Computed values

crystal & case & theory & remark & result \\
\hline
α-cristobalite SiO2(101) surface with 4.9 single silanol groups per nm² & band of the O-H stretch of OH bonded to Al and Si (mixed with the O-H stretch of weakly hydrogen-bonded OH bonded to Si; one mode per cell) at the reacting site after the step O-SiMe3* + Al2Me6 → O-Al2Me5* + SiMe4 (earlier: SiMe3(NMe2) binds at O-H and loses NMe2 as HNMe2), 1.6 nm² cell & PBEsol & such values missed their lab check in r2SCAN+rVV10; the product may have lower forms & wave number (harmonic) 3630 1/cm \\
β-Si3N4(0001) with 6.0 NH2 and 6.0 NH per nm² & band of the bend of NH bonded to two Si (mixed with the antisymmetric Si-N stretch of NH bonded to two Si; one mode per cell) at the reacting site after the step N-H* + Hf(OMe)4 → N-Hf(OMe)3* + MeOH, 1.5 nm² cell & r2SCAN+rVV10 & such values missed their lab check in r2SCAN+rVV10; the product may have lower forms & wave number (harmonic) 1163 1/cm; ω_harm (D in place of H) 1002 1/cm \\
H-terminated Si(100)-(2×1) (one H per dimer atom) & band of the symmetric Si-O stretch of O bonded to C and Si (the higher in wavenumber of 2 such; one mode per cell) at the reacting site after the step Si-H* + SiPh(OMe)3 → Si-SiPh(OMe)2* + MeOH, 1.2 nm² cell & r2SCAN+rVV10 & the product may have lower forms & wave number (harmonic) 751 1/cm; ω_harm (D in place of H) 718 1/cm \\